Computed values

intergranular diffusion of Ta in fcc Rh along the (321)[-111] symmetric tilt CSL boundary (Σ7); PBEsol (remark: the same calculation in r2SCAN missed its lab check); ΔE_seg (reference: most stable solute site in bulk Rh, negative = segregation favored): -0.11 eV